First-principles data

- m-HfO2, Hf-site In (In_Hf), charge +1, spin 1, about C1 symmetry, nucleus: Hf with 7 O at 2.07 to 2.19 Å, 3.7 Å from the atom with the most spin: PBEsol on HSE06 geometries (remark: a lower, rearranged state exists; the isotropic part lacks core polarization) isotropic ¹⁷⁷Hf hyperfine coupling a -9.30 MHz, axial ¹⁷⁷Hf hyperfine coupling b (A∥ = a + 2b) 0.26 MHz